- rhombohedral CsUF6 [R-3]: optPBE-vdW shear modulus (VRH average) 7.75 GPa, Young's modulus E in the Hill approximation 20.16 GPa, single-crystal elastic constant C11 38.44 GPa, single-crystal elastic constant C12 12.21 GPa, single-crystal elastic constant C13 3.57 GPa, single-crystal elastic constant C33 36.49 GPa
- orthorhombic Mg2LaPt [Cmcm]: DFT (PBEsol) calculated VBM–CBM gap 0.00 eV